Calculated properties

HSE06-D3//r²SCAN+rVV10 gives pyridine adsorbed on α-cristobalite SiO2(101) with 4.9 single silanols per nm² (coverage 0.61 × 10¹⁴ cm⁻², molecular state) (remark: the same calculation in r2SCAN+rVV10 missed its lab check) an E_ads (negative for stable adsorption) of -0.93 eV.